Computed values

ZnSTe (Te content 31.25%)–GeSn (Sn content 9.375%) heterointerface, strained to Ge (110) | HSE06 + spin-orbit coupling (remark: this method failed a lab check: barrier for electrons) | electron barrier from the first layer into the second -0.210 eV